Computed values

| compound | symmetry | system | functional | result |
|---|---|---|---|---|
| Al$_2$B$_3$N$_5$ | R3m | - | GGA-PBEsol | lowest Γ-point phonon frequency excluding acoustic modes (imaginary reported as negative) 136.3 cm⁻¹; orientation-averaged phonon thermal conductivity at room temperature 83.48 W m⁻¹ K⁻¹; κ$_L$ (⊥ c, 300 K) 104.2 W m⁻¹ K⁻¹; isotropic average of the lattice thermal conductivity tensor at room temperature in the absence of isotopic disorder 86.94 W m⁻¹ K⁻¹ |
| zircon-type hafnium silicate | - | under biaxial strain of -2% in the (110) plane | r²SCAN | lowest Γ-point phonon frequency excluding acoustic modes (imaginary reported as negative) 129.5 cm⁻¹ |